First-principles data

| crystal | symmetry | method | remark | highest-frequency Γ mode without LO–TO splitting [cm^-1] |
|---|---|---|---|---|
| MnCo$_{2}$B | Pnma | MACE-MPA-0 (machine-learned potential) | without LO-TO splitting | 609 |
| Cd$_{2}$Cl$_{3}$Br | P$\bar{6}$m2 | GGA-PBEsol | without LO-TO splitting | 298 |